Simulation summary

CuAg [Amm2, No. 38] / hybrid DFT (HSE06) / volume: 17.2 Å³ per atom